HfO2 in the tetragonal P42/nmc structure with Mn replacing 9.38% of the cations, charge-balanced by vacancies on 4.69% of the O sites, zero external stress, random alloy modelled by one Hf29Mn3O61 SQS; DFT (PBEsol) (remark: not checked against measurements; the tetragonal cell is distorted, and is tetragonal only on average); one third of the trace of the optical dielectric tensor 5.18
gas-phase reaction MoO2HF → MoO2 + HF; transition-state theory on ωB97M(2)//ωB97M-V (remark: not checked against measurements; the saddle lies below the separated products; the program warned about an electronic state; the products need a change of spin); log10[k∞(200 °C)/s⁻¹] -17.7; log10[k∞(300 °C)/s⁻¹] -12.2; log10[k∞(400 °C)/s⁻¹] -8.3
MoCl5 on Si-terminated Mo3Si(110) with 5.2 I atoms per nm² preadsorbed, supercell area of 1.35 nm²; r²SCAN+rVV10//rev-vdW-DF2 (remark: the same calculation in rev-vdW-DF2 missed its lab check on clean surfaces; an adsorbed state may be short-lived; it may split as it lands; it binds differently on the clean surface); change in adsorbate binding energy from the clean surface (positive = weakened, negative = strengthened) 1.86 eV
third intermediate in the aqueous cleavage of the Si-N bond of SiF3-NHSiH3 (a cluster model of silicon nitride) by NH2OH (by its O), 3 further explicit waters, etchant at 1 mol/L, associative path; at this point: adduct; ωB97M-V/SMD//B3LYP-D4; Wiberg bond index of the Si–N bond to the leaving group 0.65; IAO atomic charge at the Si centre 1.90 e; charge of the departing N atom in the intrinsic atomic orbital basis -1.19 e
CH2C* → CHC* + H* on the Si-terminated tetragonal MoSi2(112) surface; RPBE//rev-vdW-DF2 (remark: not checked against measurements; the surface itself rearranges); energy change of the surface reaction, each species adsorbed on its own -0.11 eV
Si4O5N2 on (001) silicon, Si dangling bond (backed by three Si, a model of the Pb1 centre) near the interface, 1.0 Å into the Si from interface 2, total charge 0, reaction: Si-H → bare Si + H on a nearby anion; HSE06 + transition-state theory with a kT/h prefactor (remark: one path at one site in one model; this method missed its lab check); lg(kf/s⁻¹), ZPE-corrected, at 125 °C -11.1; lg(kf/s⁻¹), ZPE-corrected, at 400 °C -1.1
Si(111) capped by a monolayer of H, one on each topmost Si, etch step (*Si)2SiF2 + HCl(g) → (*Si)SiClF2 + *SiH (HCl breaking the Si-Si back bond; once the site has reacted with 1 HF), 1.15 nm² supercell; r²SCAN+rVV10; silicon-chlorine distance in the transition-state geometry, for the bond that forms 2.65 Å; silicon-hydrogen distance in the transition-state geometry, for the bond that forms 1.81 Å; Cl-H separation at the saddle point (bond broken in the reaction) 1.67 Å; Si–Si distance at the saddle point, bond broken by the reaction 2.70 Å; lower bound on the magnitude of the transition-state imaginary frequency 719 cm^-1
Ir(acac)(CO)2/purge/Al(CH3)2Cl/purge/H2/purge cycle for thermal IrAl ALD on the Al/Ir-terminated IrAl(110) substrate, doses: 10 Pa for 2 s then 100 Pa for 10 s then 100 Pa for 10 s, with 5 s purges, acac: acetylacetonate; a mean-field microkinetic model on RPBE//rev-vdW-DF2 (worse than guessing on published processes) (remark: this model missed its lab check; growth from the precursor alone may be false; the model has no sink for the precursor's carbon, so any that stays limits growth; some by-products' volatility is assumed); ALD window start temperature (temperature scan 50 to 400 °C) 300 °C
Rh-on-Rh(111) thermal ALD (Rh(EtCp)(chd) → O2 → NH3), doses: 10 Pa for 2 s then 100 Pa for 10 s then 100 Pa for 10 s, with 5 s purges, chd: 1,3-cyclohexadiene; a mean-field microkinetic model on rev-vdW-DF2 (worse than guessing on published processes) (remark: this model missed its lab check; depends on steps whose barriers are unknown; the model has no sink for the precursor's carbon, so any that stays limits growth; the precursor may go on decomposing, so the real window may end far lower; the film may be impure); ALD window start temperature (temperature scan 50 to 400 °C) 150 °C
the gas-phase dissociative ionization e⁻ + ZrCp2Me → ZrCpMe⁺ + Cp + 2 e⁻; PBE0-D3(BJ)//ωB97X-D3(BJ) (remark: not checked against measurements); 0 K thermochemical limit for the reaction 10.33 eV
gas-phase reaction SeH(SMe) → SeH + SMe; a collision-limit estimate on r²SCAN-D4//PBE0-D3(BJ) (remark: not checked against measurements); log10 of the upper limit to the high-pressure-limit rate constant (s⁻¹) at 200 °C -8.2; log10 of the upper limit to the high-pressure-limit rate constant (s⁻¹) at 300 °C -3.8; log10 of the upper limit to the high-pressure-limit rate constant (s⁻¹) at 400 °C -0.8
adsorbed SiCl2 on the Si0.5Ge0.5(100)-2×1 surface with singly H-terminated dimers (one H per dimer atom), molecularly adsorbed at 0.82 per nm²; r²SCAN+rVV10 (remark: one random arrangement of the alloy; at best metastable, as a reacted form is lower in r2SCAN+rVV10); minimum Si-H distance between adsorbate Si and surface H 1.76 Å; largest change in Si–Cl bond distance upon adsorption 0.048 Å
CO-covered W(110), supercell area of 1.14 nm²; rev-vdW-DF2; mean adsorption energy (per adsorbate, negative for favorable adsorption) at a surface density of 14.1 nm⁻² -1.79 eV
the reaction AlH2I* → AlHI* + H* on Al/Rh-terminated RhAl(110); optB88-vdW//rev-vdW-DF2 (remark: the same calculation in rev-vdW-DF2 missed its lab check); transition-state energy relative to the gas-phase reactant -3.01 eV
interface between fcc Cu(111) and Os2Al3-type Ru2Al3(110), layers listed bottom to top, 12:2 commensurate supercell, up to 2.6% strain, close-packed directions misaligned by 11° between successive crystals; DFT (r2SCAN) (remark: this method missed its lab check; an idealized interface); Wad (Ru2Al3 on Cu) 3.00 J m-2
short-circuited Mo(110)/Hf0.5Zr0.5O2(001)/Mo(110) capacitor with a polar Pca2_1 film, t = 8 cation layers, ordered alloy, bcc Mo strained to film, monodomain, abrupt interfaces, P = 0 for cubic fluorite, +1/2 N per outermost cation at top interface, P down (away from top); PBEsol on r²SCAN+rVV10 geometries (remark: the same calculation in HSE06 missed its lab check); electron Schottky barrier height with polarization pointing away from the interface 1.26 eV; EC − EF at the interface that the polarisation points towards 1.27 eV; hole barrier height for polarization directed away from the interface 2.79 eV; depth of the valence-band maximum below the electrode Fermi level (P toward the interface) 2.78 eV
clean TiN(100) surface, reaction acetone → C3H5O* + H* (by C-H scission, with the H going to the surface's N), surface cell area 1.16 nm²; rev-vdW-DF2//r²SCAN+rVV10 (remark: not checked against measurements); reaction energy before product desorption, relative to the separated reactants, with the surface annealed -0.57 eV
zinc blende AlN with Lu on 50% of the cation sites, stress-free, one quasi-random Al24Lu24N48 cell; DFT-LDA (remark: not checked against measurements); a-axis lattice parameter 4.682 Å
bare CoSi2(111) slab whose topmost trilayer is Si–Co–Si, surface Co atom (bonded to 7 Si, and to B of the adsorbate; 0.5 Å below the adsorbate-free surface's top heavy atom) beside reacted BCl3 (split into BCl2 (on Co and Si) and Cl (on Co and Si)), surface coverage 0.91 nm⁻²; r²SCAN on r²SCAN+rVV10 geometries (remark: other products may be lower); atoms-in-molecules (AIM) charge on Co in the ground state -1.05 e; Bader charge of Co with the core hole (hole charge included) -0.79 e
amorphous In-Zn mixed oxide with a molar In-to-Zn ratio of 1:1, In atom (bonded to 6 O; 3.83 Å from the defect) at an O vacancy (charge +2; the missing O was bonded to 1 In and 3 Zn; nearest metals Zn at 1.9 Å, In at 2.1 Å, Zn at 2.2 Å, Zn at 3.1 Å and Zn at 3.2 Å); DFT (r2SCAN) (remark: such values missed their lab check, which had only other elements; a learned potential made the glass); C_Q(¹¹⁵In) -115 MHz; quadrupole asymmetry parameter η 0.86
S at the (11-21)[1-100] symmetric tilt grain boundary in hcp Ru, substituting for Ru, 1.19 solute atoms per nm²; DFT (r2SCAN); minimum S-Ru distance 2.38 Å; sulfur solute charge by Bader partitioning -0.58 e; expansion normal to the boundary relative to the clean boundary -0.01 Å
a Si dangling bond (backed by two O and one Si) with added H near the interface of SiO2 on Si(111), 1.4 Å into the amorphous SiO2 from interface 1; hybrid DFT (HSE06) (remark: one site in one model; a lower structure may be missing; this method missed its lab check); binding energy with respect to atomic H (positive = exothermic binding), q = 0 → 0 3.81 eV; H binding energy with respect to the isolated atom, Fermi energy at the valence-band edge of Si (positive if binding is favourable) 3.17 eV; H detachment energy to a free atom (electron chemical potential at Si midgap, positive if bound) 3.74 eV; dissociation energy to release a free H atom with the Fermi level at the CBM of Si (positive if bound) 3.81 eV
c-boron nitride, Si interstitial; hybrid DFT (HSE06); d_min(Si–N), q = +4 1.64 Å
cubic scandium(III) oxide in Ia-3, F-on-O substitution, charge -1, atom: O with 4 Sc at 2.02 to 2.10 Å, 4.3 Å from the defect; DFT (r2SCAN); QTAIM atomic charge of O in the ground state -1.37 e; O Bader charge variation ΔQ with respect to the perfect lattice 0.01 e
amorphous In-Ga-Zn-O (In:Ga:Zn = 4:2:3), O atom (of a hydroxyl; neighbours Zn at 2.00 Å (which has 4 O), In at 2.13 Å (6 O), In at 2.22 Å (6 O); H at 1.026 Å; 1.03 Å from the defect) at interstitial H (charge +1; as a hydroxyl; nearest metals Zn at 2.2 Å, Zn at 2.6 Å, In at 2.6 Å, In at 2.7 Å and In at 2.8 Å); r²SCAN with half a core hole (remark: such values missed their lab check; a learned potential made the glass); E_onset(with defect) − E_onset(without defect) for the same atom's O K-edge absorption 1.96 eV; defect-induced shift of the same atom's O K-edge absorption centroid 1.63 eV
Si28B6P4O75 glass (a borophosphosilicate with Si, B and P in the atomic proportions 14:3:2), reaction P=O + H2O → P(OH)-OH of one molecule with one P=O bond, at one 1.45 Å bond picked as typical, with the attacked P bonded to O at 1.45, O at 1.57, O at 1.57 and O at 1.58 Å, and the double bond's O to P at 1.45 Å, the 1st of 2 such; r²SCAN+rVV10 (remark: barely checked against measurements; the glass is a bond-switching model; other bonds change too; probably about 0.2 eV too low, to judge by coupled cluster on molecules; includes the molecule's move from another atom, where it may react more easily); activation barrier ΔE‡ referenced to the molecule's most stable precursor state at the bond 1.50 eV
the gas-phase dissociation As(NH2)2⁻ → As(NH2) + NH2⁻; ωB97M-V//ωB97X-D3(BJ) (remark: not checked against measurements; a ground state's spin is unsure); energy change on dissociation at 0 K 2.79 eV
Si–O bond cleavage in SiF3-OSiH3 (SiO2 cluster model) by HO2⁻ in aqueous solution with the anion's O–O bond left intact, associative attack at 1 molar etchant, with 3 more water molecules included explicitly; ωB97M-V/SMD//B3LYP-D4 (remark: this method missed its lab check); gas-phase electronic contribution to ΔG‡ at 25 °C 125.4 kJ mol⁻¹; ΔΔG‡_solv (continuum model, 25 °C) -65.0 kJ mol⁻¹; ZPE correction to the activation free energy at 25 °C -9.6 kJ mol⁻¹; thermal enthalpy contribution to ΔG‡ at 25 °C -7.3 kJ mol⁻¹; entropic barrier −TΔS‡ at 25 °C 17.9 kJ mol⁻¹
organosilicate glass (SiCOH) with two methyl groups to three Si (modelled as Si27C18O45H54), reaction Si-O + HCl → Si-Cl + H-O of one molecule with one Si-O bond, at one 1.64 Å bond picked for a low product, with the attacked Si bonded to 3 O and 1 C, and the leaving O to 2 Si at an angle of 140° to the bond; r²SCAN on r²SCAN+rVV10 geometries (remark: not checked against measurements; the glass is a bond-switching model); energy of the pre-reaction complex relative to the gas-phase molecule and the bare glass 0.02 eV
appearance of Br⁺ from gaseous LaBr2(NH2) under electron impact (co-products: LaBr(NH2) + 2 e⁻); CCSD(T)//ωB97X-D3(BJ) (remark: not checked against measurements); 0 K thermochemical limit for the reaction 16.39 eV
PdZr in Cmcm, after r2SCAN structural relaxation, unit cell with a < c < b; r²SCAN + spin-orbit coupling (remark: the lattice has imaginary phonons at 295 K in one or more functionals); ballistic-limit conductance per cross-sectional area, current crossing the (111) plane 0.449 ×10¹⁵ S/m²
β-Si3N4(0001) with 6.0 NH2/nm² and 6.0 NH/nm², band of the antisymmetric Si-H stretch of SiH2 bonded to I and N (one mode per cell) at the reacting site after the step N-H* + SiH2I2 → N-SiH2I* + HI, 1.5 nm² surface cell; DFT (PBEsol) (remark: the product may have lower forms); mean internuclear distance r of the bonds taking part in the stretch 1.494 Å